## N vacancy with added O near the SiO2/Si3N4 interface, d_int = 1.8 Å (in a-Si3N4, from interface #1)
HSE06 results
remark: one site in one model
net spin moment, q = 0: 1 Bohr magnetons
shortest interatomic distance from the O atom to a bonded neighbour, Si, charge state 0: 1.640 angstrom
IAO atomic charge of O for the defect in charge state 0: -0.90 e
largest atomic Hirshfeld spin population, on Si, charge state 0: 0.47 Bohr magnetons